DFT results

r2SCAN meta-GGA gives ScGaO (space group P2<sub>1</sub>/c, No. 14) a V/N of 14.3 A^3/atom.
r2SCAN meta-GGA gives AcS<sub>2</sub> (space group Pnma, No. 62) a density ρ of 6.31 g/cm3, a formation energy ΔE<sub>cp</sub> relative to the most competing phases of -60 meV atom⁻¹ and a cohesion energy of 5.31 eV atom⁻¹.
spin-polarised G0W0@HSE06 predicts that Zn2CoMnO4 (space group Pm) (start: HSE06) has a separation between the conduction band edge and the lowest unoccupied d level in G₀W₀ starting from HSE06 of 2.82 eV.
r2SCAN meta-GGA gives V<sub>2</sub>Ni<sub>3</sub>Si (space group P6<sub>3</sub>/mmc, No. 194) a bulk modulus K of 216 GPa.
r2SCAN+rVV10 gives La<sub>2</sub>GeTe<sub>4</sub> (space group P4/mmm, No. 123) a V/N of 33.0 A^3/atom.
r2SCAN+rVV10 gives BiRuTaO7 (space group C2) a ΔE<sub>f</sub> of -1.69 eV atom⁻¹.
r2SCAN meta-GGA predicts that the CrV<sub>2</sub>O<sub>7</sub>(001) surface (space group I-4m2, No. 119) (remark: perhaps lowered by a distortion) has a surface energy σ of 0.87 J m-2.
r2SCAN+rVV10 gives KPdSb<sub>2</sub> (space group R3m, No. 160) a density ρ of 5.64 g/cm3, a formation energy ΔE<sub>cp</sub> relative to the most competing phases of 51 meV atom⁻¹, a cohesion energy of 3.19 eV atom⁻¹ and a N(E<sub>F</sub>) of 0.27 per eV per atom.
r2SCAN meta-GGA predicts that Sr<sub>3</sub>IrO<sub>5</sub> (space group P4/mbm, No. 127) (remark: the magnetic order is undecided) has a site magnetic moment (max.) of 0.33 μ_B, a net magnetization of 0.00 T and a ferromagnetic stabilization energy relative to the lowest competing magnetic order of -2 meV per magnetic atom.
r2SCAN meta-GGA predicts that Nb<sub>3</sub>Cr<sub>2</sub>In (space group Fd-3m, No. 227) has a V/N of 17.4 A^3/atom.
derived from DFT (r2SCAN) predicts that CsHgF<sub>2</sub> (space group P4/nmm, No. 129) has a starting DFT (r2SCAN) gap for G0W0 of 1.20 eV.
r2SCAN+rVV10 predicts that Ga<sub>2</sub>RuO<sub>7</sub> (space group P2<sub>1</sub>/c, No. 14) has a computed band gap E<sub>g</sub> of 0.11 eV.